Calculated properties

Fe2HBr8 [C2/m] / r2SCAN+U+rVV10 / mean Bader basin volume (Fe): 12.3 Å³ / mean Bader basin volume (H): 3.7 Å³ / mean Bader basin volume (Br): 37.4 Å³